compound	system	method	remark	log10 uptake rate on Ru(0001) minus log10 uptake rate on SiO2 at 150 °C
bare Ru(0001) versus amorphous SiO2 with 4.1 OH per nm²	initial uptake of tricarbonyl(trimethylenemethane)ruthenium after the inhibitor CF3COOH (100 Pa; a layer with a one-molecule gap in each cell wherever it stays), precursor at 10 Pa	transition-state theory on r2SCAN+rVV10 (no better than guessing on published processes)	this method missed its lab check on sticking probabilities; first steps on ideal surfaces, not a film's selectivity; one patch of a glass that a learned potential made; the reference surface relaxed to a lower form; the slab has a lower form; this approach missed its lab check on selectivity	-18.3